DFT results

Task: estimate the harmonic transition-state theory on rev-vdW-DF2 result for the reaction Ir(cyclo[CH2CHCHCHCHCH])(EtCp)* → Ir(EtCp)* + cyclo[CH2CHCHCHCHCH]* on Ir(100) (remark: this method missed its lab check on barriers).
Answer: log10 of the backward rate constant in s⁻¹ (300 °C, per site at unit coverages) -4.5

Q: What does harmonic transition-state theory on RPBE//rev-vdW-DF2 give for the dissociation of adsorbed HCOOH to adsorbed HCOO and H on Ru(0001) with 2.5 preadsorbed acetylacetonate ligands per nm² (1.59 nm² cell, acac: acetylacetonate)?
A: The log10 of the backward rate constant in s⁻¹ (300 °C, per site at unit coverages) is -0.7.

Task: estimate the harmonic transition-state theory on optB88-vdW//rev-vdW-DF2 result for SiH2Cl2(a) → SiH2Cl(a) + Cl(a) on Si-terminated CoSi2(111) predosed to a coverage of 5.4 Co atoms/nm² (in-plane cell area 1.12 nm²) (remark: the same calculation in rev-vdW-DF2 missed its lab check on clean surfaces' barriers; the barrier may be far too high, as the path may not begin at the reactant's lowest pose; the program warned about an electronic state).
Answer: log10 of the backward rate constant in s⁻¹ (300 °C, per site at unit coverages) -4.5 and log10 of the reaction probability per collision from the gas (300 °C) -0.1

Task: estimate the harmonic transition-state theory on r2SCAN+rVV10//rev-vdW-DF2 result for the reaction Al(Me-amd)I2* → AlI2* + Me-amd* on Al-terminated NiAl(100) (Me-amd: N,N'-dimethylacetamidinate) (remark: the same calculation in rev-vdW-DF2 missed its lab check on barriers; an adsorbate has partly split; the surface itself rearranges; only an estimate, as no saddle converged; further bonds break past the saddle).
Answer: log10 of the backward rate constant in s⁻¹ (300 °C, per site at unit coverages) 3.7

Q: What does harmonic transition-state theory on optB88-vdW//rev-vdW-DF2 give for the reaction SiH4* → SiH3* + H* on Si-terminated PtSi(011) (axes b < a < c) precovered with 17.7 Pt per nm² (1.58 nm² cell) (remark: the same calculation in rev-vdW-DF2 missed its lab check on clean surfaces' barriers; a bond is so stretched that an adsorbate may be little more than its pieces; the saddle has no imaginary mode on a rigid slab)?
A: The log10 of the backward rate constant in s⁻¹ (300 °C, per site at unit coverages) is -2.8.

Q: What does harmonic transition-state theory on r2SCAN+rVV10//rev-vdW-DF2 give for the reaction Mo(C6H6)2* + O* → Mo(C6H6)* + cyclo[CH(O)CHCHCHCHCH]* on Mo(110) (remark: the same calculation in rev-vdW-DF2 missed its lab check on barriers; an adsorbate's ring lies on the surface, and has nearly left its metal; the path may rise further; only an estimate, as no saddle converged)?
A: The log10 of the backward rate constant in s⁻¹ (300 °C, per site at unit coverages) is -12.3.

Q: What does harmonic transition-state theory on RPBE//rev-vdW-DF2 give for the elementary step Si2H6(ads) + Br(ads) → SiH3SiH2(ads) + HBr(ads) on Si-terminated Mo3Si(110) at a precoverage of 7.4 Br nm⁻² (in-plane cell area 1.35 nm²) (remark: the layer rearranges into a higher form than its reference, and a lower one may exist; an adsorbed state may be short-lived; the barrier may be too low, as DFT didn't follow the whole path)?
A: The log10 of the backward rate constant in s⁻¹ (300 °C, per site at unit coverages) is -1.4.

Q: What does harmonic transition-state theory on r2SCAN+rVV10//rev-vdW-DF2 give for the reaction MoH2(cyclo[CCHCHCHCH])(Cp)* → MoH2(Cp)* + cyclo[CCHCHCHCH]* on Mo/N-terminated β-Mo2N(001) (remark: the same calculation in rev-vdW-DF2 missed its lab check on barriers)?
A: The log10 of the backward rate constant in s⁻¹ (300 °C, per site at unit coverages) is 8.5.

Task: estimate the harmonic transition-state theory on RPBE//rev-vdW-DF2 result for Si2H6* → SiH3SiH2* + H* on CoSi(100) (Co/Si-terminated) with 1.3 nm⁻² of preadsorbed N,N'-diisopropylacetamidinate (1.56 nm² cell, iPr-amd: N,N'-diisopropylacetamidinate).
Answer: log10 of the backward rate constant in s⁻¹ (300 °C, per site at unit coverages) 4.5 and log10 of the reaction probability per collision from the gas (300 °C, if the layer doesn't block it) -1.8

Q: What does harmonic transition-state theory on optB88-vdW//rev-vdW-DF2 give for CH4* → CH3* + H* on a CoAl(110) slab (Al/Co-terminated) with a preadsorbed CH3 coverage of 7.7 nm⁻² (in-plane cell area 0.91 nm²) (remark: the same calculation in rev-vdW-DF2 missed its lab check on clean surfaces' barriers; the program warned about an electronic state; the barrier may be too high, as the path starts above the reactants' lowest state)?
A: The log10 of the backward rate constant in s⁻¹ (300 °C, per site at unit coverages) is 8.3.

Q: What does harmonic transition-state theory on RPBE//rev-vdW-DF2 give for the reaction CH2C(C)CH2* → CH2C(C)CH* + H* on Al-terminated RuAl(100) precovered with 1.9 tmm per nm² (1.07 nm² cell, tmm: trimethylenemethane)?
A: The log10 of the backward rate constant in s⁻¹ (300 °C, per site at unit coverages) is 9.0.

Task: estimate the harmonic transition-state theory on optB88-vdW//rev-vdW-DF2 result for the reaction Ti(CH3CH(CH2)O)* → Ti* + CH3CH(CH2)O* on Si/Ti-terminated Ti5Si3(0001) (remark: the same calculation in rev-vdW-DF2 missed its lab check on barriers; the program warned about an electronic state; the barrier may be too low, as DFT didn't follow the whole path).
Answer: log10 of the backward rate constant in s⁻¹ (300 °C, per site at unit coverages) 4.8

Q: What does harmonic transition-state theory on optB88-vdW//rev-vdW-DF2 give for the reaction Rh(MeCp)(chd)* + O* → Rh(cyclo[C(CH2)CHCHCHCH])(chd)* + OH* on Rh(100) (chd: 1,3-cyclohexadiene) (remark: the same calculation in rev-vdW-DF2 missed its lab check on barriers; an adsorbate's ring lies on the surface, and has nearly left its metal)?
A: The log10 of the backward rate constant in s⁻¹ (300 °C, per site at unit coverages) is -19.8.

Task: estimate the harmonic transition-state theory on RPBE//rev-vdW-DF2 result for the step HCl* → Cl* + H* on the Si-terminated IrSi(011) surface, axes b < a < c, with a P precoverage of 10.2 nm⁻² (in-plane cell area 1.57 nm²) (remark: the surface itself rearranges; the layer rearranges into a higher form than its reference, and a lower one may exist; an adsorbed state may be short-lived).
Answer: log10 of the backward rate constant in s⁻¹ (300 °C, per site at unit coverages) 7.5

Task: estimate the harmonic transition-state theory on r2SCAN+rVV10//rev-vdW-DF2 result for Si2H6* → 2 SiH3* at the Si-terminated tetragonal MoSi2(112) surface covered beforehand by 19.4 Mo per square nanometre (in-plane cell area 1.24 nm²) (remark: the same calculation in rev-vdW-DF2 missed its lab check on clean surfaces' barriers; the surface itself rearranges; an adsorbed state may be short-lived; the layer rearranges into a lower form than its reference; the path may rise further; only an estimate, as no saddle converged; further bonds break past the saddle).
Answer: log10 of the backward rate constant in s⁻¹ (300 °C, per site at unit coverages) -11.3

Task: estimate the harmonic transition-state theory on rev-vdW-DF2 result for the reaction cyclo[CH(SiI)CHCHCHCH]* → cyclo[CH(Si)CHCHCHCH]* + I* on Si-terminated Mo5Si3(110) (remark: this method missed its lab check on barriers; the barrier may be far too high, as the path may not begin at the reactant's lowest pose).
Answer: log10 of the backward rate constant in s⁻¹ (300 °C, per site at unit coverages) 2.7

Q: What does harmonic transition-state theory on r2SCAN+rVV10//rev-vdW-DF2 give for Co(CO)2(ads) → Co(CO)(ads) + CO(ads) on Co(0001) (remark: the same calculation in rev-vdW-DF2 missed its lab check on barriers; a ligand is bound by another atom than usual)?
A: The log10 of the backward rate constant in s⁻¹ (300 °C, per site at unit coverages) is 12.2.

Task: estimate the harmonic transition-state theory on rev-vdW-DF2 result for Ni(CH2CHCH2)2* → Ni(CH2CHCH2)* + CH2CHCH2* on Ni-precovered, Si-terminated NiSi2(111) (15.6 Ni/nm²) (in-plane cell area 1.15 nm²) (remark: this method missed its lab check on clean surfaces' barriers; an earlier saddle may be higher).
Answer: log10 of the backward rate constant in s⁻¹ (300 °C, per site at unit coverages) 11.1 and log10 of the reaction probability per collision from the gas (300 °C) 0.0

Task: estimate the harmonic transition-state theory on r2SCAN+rVV10//rev-vdW-DF2 result for SiFI3* → SiFI2* + I* on the Si/Ti-terminated C54-TiSi2(131) surface (lattice parameters a < b < c) (remark: the same calculation in rev-vdW-DF2 missed its lab check on barriers; it probably has a faster way to split; no saddle, as the path falls straight to the products).
Answer: log10 of the backward rate constant in s⁻¹ (300 °C, per site at unit coverages) 0.6 and log10 of the reaction probability per collision from the gas (300 °C) 0.0

Task: estimate the harmonic transition-state theory on optB88-vdW//rev-vdW-DF2 result for the reaction Hf(CH3)2(NH3)Cp2* → Hf(CH3)2Cp2* + NH3* on Hf/N-terminated HfN(100) (remark: the same calculation in rev-vdW-DF2 missed its lab check on barriers; an adsorbed state has a lower form, perhaps behind a barrier; no saddle was found on the path).
Answer: log10 of the backward rate constant in s⁻¹ (300 °C, per site at unit coverages) 13.1